PbGa4Te7 (space group P-3m1), (0001) in-plane biaxial strain of -4.5%; PBE+D3(BJ); unit-cell parameter a 3.944 Å; c 23.40 Å; ρ_calc 7.267 g cm⁻³; ⟨d_NN⟩ 2.810 Å; shortest Te–neighbor distance in the first coordination shell 2.717 Å; first-shell Te bond distance (max.) 3.168 Å
Sr3V2AlO9 (space group Cm); PBE+U; unit-cell parameter a 9.466 Å; cell length b 5.494 Å; c 6.719 Å; angle between the a and c axes of the conventional cell 90.60 °
MgCu3O4 (space group P-43m), at 12 GPa; PBE; unit-cell parameter a 4.441 Å; ρ_calc 5.290 g cm⁻³; ⟨d_NN⟩ 1.922 Å; shortest O–neighbor distance in the first coordination shell 1.921 Å; first-shell O bond distance (max.) 1.930 Å; volumetric strain -7.650 %
SnGe2N4 (space group P21/m), -1.5% biaxial strain in the (100) plane; r2SCAN; unit-cell parameter a 8.329 Å; cell length b 3.143 Å; c 8.220 Å; ρ_calc 5.611 g cm⁻³; ⟨d_NN⟩ 1.857 Å; shortest N–neighbor distance in the first coordination shell 1.827 Å